{"compound": "NbVO5", "space_group": "P4/nmm", "method": "LDA+U", "calculated bandgap energy [eV]": 1.8}
{"compound": "Ti₄MoV₃C₄", "space_group": "R3m, rhombohedral", "method": "rev-vdW-DF2", "calculated bandgap energy [eV]": 0.0}
{"compound": "LaAlSeS", "space_group": "Pm", "method": "rSCAN", "calculated bandgap energy [eV]": 0.5}
{"compound": "ordered Mg₀.₅Zn₀.₅O", "space_group": "P6̄m2, hexagonal", "system": "biaxial ε_∥ = +1%, (101̄0) plane", "method": "DD-RSH-CAM", "calculated bandgap energy [eV]": 4.6, "observed": "Mg0.5Zn0.5O (alloy): band gap 4.5 eV (film)"}